DFT results

| Formula | Symmetry | Theory | Density [g/cm3] | ⟨dNN⟩ [Å] | Lattice constant a [Å] | Lattice parameter c [Å] | Average distance from the Cu site to its 4 nearest neighbors [Å] |
|---|---|---|---|---|---|---|---|
| CuHg2InTe4 | I-42m, no. 121 | r²SCAN | 6.890 | 2.682 | 6.381 | 12.90 | 2.587 |